Formula, Space group, Theory, Result
InSn2Bi, #160, r2SCAN+rVV10, mean Bader atomic volume of indium 27.4 Å³; mean Bader atomic volume of tin 30.4 Å³; mean Bader atomic volume of bismuth 33.2 Å³
C20H22N4O6S2, P-1, r2SCAN+rVV10, mean Bader atomic volume of carbon 9.6 Å³; mean Bader atomic volume of hydrogen 6.0 Å³; mean Bader atomic volume of oxygen 18.2 Å³; mean Bader atomic volume of nitrogen 13.4 Å³; mean Bader atomic volume of sulfur 17.1 Å³
C13H14N2O5S, #2, r2SCAN+rVV10, mean Bader atomic volume of carbon 9.1 Å³; mean Bader atomic volume of hydrogen 5.2 Å³; mean Bader atomic volume of oxygen 17.3 Å³; mean Bader atomic volume of nitrogen 11.8 Å³; mean Bader atomic volume of sulfur 30.1 Å³
NaPd4P2, #65, r2SCAN, mean Bader atomic volume of sodium 8.1 Å³; mean Bader atomic volume of palladium 17.5 Å³; mean Bader atomic volume of phosphorus 16.0 Å³
La4CoGe2, #11, r2SCAN, mean Bader atomic volume of lanthanum 26.0 Å³; mean Bader atomic volume of cobalt 19.5 Å³; mean Bader atomic volume of germanium 33.9 Å³
Mn2GaC MAX phase, -, r2SCAN, mean Bader atomic volume of manganese 9.8 Å³; mean Bader atomic volume of gallium 16.2 Å³; mean Bader atomic volume of carbon 9.3 Å³
Cs2Sr(TeO3)2, R-3m, r2SCAN, mean Bader atomic volume of cesium 34.2 Å³; mean Bader atomic volume of strontium 17.2 Å³; mean Bader atomic volume of tellurium 21.9 Å³; mean Bader atomic volume of oxygen 19.0 Å³
Pt2NiAl, #139, r2SCAN, mean Bader atomic volume of platinum 19.6 Å³; mean Bader atomic volume of nickel 10.5 Å³; mean Bader atomic volume of aluminum 4.9 Å³
V5Mo4Au, #123, r2SCAN, mean Bader atomic volume of vanadium 10.8 Å³; mean Bader atomic volume of molybdenum 17.9 Å³; mean Bader atomic volume of gold 21.1 Å³
Pt6Zn3Ga, #11, r2SCAN, mean Bader atomic volume of platinum 17.5 Å³; mean Bader atomic volume of zinc 10.2 Å³; mean Bader atomic volume of gallium 10.4 Å³
PdAgAu2Sn6, P21/c, r2SCAN, mean Bader atomic volume of palladium 20.0 Å³; mean Bader atomic volume of silver 21.1 Å³; mean Bader atomic volume of gold 24.2 Å³; mean Bader atomic volume of tin 23.6 Å³
Ca3Mo2O7, #36, r2SCAN+U, mean Bader atomic volume of calcium 11.8 Å³; mean Bader atomic volume of molybdenum 10.4 Å³; mean Bader atomic volume of oxygen 13.7 Å³
GaRh5S8, F-43m, r2SCAN, mean Bader atomic volume of gallium 13.7 Å³; mean Bader atomic volume of rhodium 15.1 Å³; mean Bader atomic volume of sulfur 19.3 Å³
BaHf4S8, #166, r2SCAN+rVV10, mean Bader atomic volume of barium 29.2 Å³; mean Bader atomic volume of hafnium 12.4 Å³; mean Bader atomic volume of sulfur 29.6 Å³
Ba2Mg6PdGa, #166, r2SCAN, mean Bader atomic volume of barium 34.1 Å³; mean Bader atomic volume of magnesium 14.2 Å³; mean Bader atomic volume of palladium 64.8 Å³; mean Bader atomic volume of gallium 63.9 Å³
K2CrBr4, #123, r2SCAN+U+rVV10, mean Bader atomic volume of potassium 21.4 Å³; mean Bader atomic volume of chromium 17.9 Å³; mean Bader atomic volume of bromine 39.6 Å³